Calculated properties

monoclinic Fe3OF5 (No. 12), 300 K / r2SCAN+U / frequency below which heat is carried (50%): 75 cm-1 / frequency below which heat is carried (90%): 199 cm-1
monoclinic LiGaAs2O7 (No. 5), holes / HSE06 + spin-orbit coupling / Seebeck coefficient at 300 K (doping 1e+18 per cm³): 706 μV/K / Seebeck coefficient at 300 K (doping 1e+19 per cm³): 508 μV/K / Seebeck coefficient at 300 K (doping 1e+20 per cm³): 313 μV/K / Seebeck coefficient at 300 K (doping 1e+21 per cm³): 144 μV/K